Ir₂PtZn₄ (space group Cmmm, orthorhombic) by r²SCAN -> heat of formation -0.33 eV per atom
Ba₄Po₃Te (space group Pm-3m, cubic) by r²SCAN -> heat of formation -1.94 eV per atom
AgSbSn2 (space group P4/mmm) by BLYP -> heat of formation 0.26 eV per atom
MgHfRuPt (space group F-43m, cubic) by rSCAN -> heat of formation -0.81 eV per atom